DFT results

DFT-HSE06 run on 4H-SiC, Sc_Si-Be_Si, in its lowest form at each charge (remark: not checked against measurements) finished: V_rel (q = 0) = 6.8 Å^3, biaxial strain coefficient of the formation energy, (001) plane, tensile strain positive, charge state q = 0 = -154 meV/%, strain sensitivity of the defect formation energy under [100] uniaxial tensile stress, signed minimum over orientations (q = 0) = -134 meV/%, strain sensitivity of the defect formation energy under [100] uniaxial tensile stress, signed maximum over orientations (q = 0) = 79 meV/%
DD-r2SCAN run on alpha-Al2O3 (#167), Zn_Al-Ca_Al, in its lowest form at each charge (remark: not checked against measurements) finished: trace of the relaxation volume tensor for q = -1, EF at the VBM = 17.1 Å^3, relaxation volume for q = -1, EF at the CBM = 9.0 Å^3